DFT results

AgMo6Te6 [C2/m] / r²SCAN+rVV10 / energy of formation: -0.24 eV per atom
Mg2Hf2VN5 [C2/m] / r2SCAN / energy of formation: -1.56 eV per atom